Calculated properties

DFT (PBEsol) gives SnSi2O6 [C2] a lattice constant a of 9.200 Å, a lattice constant b of 4.865 Å, a lattice constant c of 5.679 Å, a density of 3.539 g/cm³, a mean distance to the nearest neighbour of 1.660 Å and a β of the conventional cell of 90.72 °. PBE+U predicts that Li6Cr2O7 [P21/c] has a lattice constant a of 5.037 Å, a lattice constant b of 5.781 Å, a lattice constant c of 9.777 Å and a β of the conventional cell of 110.5 °. DFT (PBE) gives Y₃Fe₈Ga₃Sn [P6₃mc, no. 186] a lattice constant a of 8.745 Å and a lattice constant c of 7.321 Å. DFT (PBE) predicts that PtNi₂GaAl₂ [Cmmm, no. 65] has a lattice constant a of 4.209 Å, a lattice constant b of 12.42 Å, a lattice constant c of 3.033 Å, a density of 9.133 g/cm³ and a mean distance to the nearest neighbour of 2.522 Å.